DFT results

Crystal & System & Functional & Remark & Defect concentration at which κ$_{latt}$(300 K) is 10% below its defect-free value [cm^-3] & Defect concentration at which κ$_{latt}$(300 K) is 50% below its defect-free value [cm^-3] \\
\hline
3C-SiC & substitutional Ta on the Si site (TaSi), charge +1, no free-carrier scattering & PBEsol (partly with r2SCAN force constants) + T-matrix and Boltzmann transport & the same calculation in r2SCAN missed its lab check on dopants that give free carriers; the defect's scattering is probably a little low; from a small supercell, whose images affect the defect strongly & 1.1e+18 & 3.3e+19 \\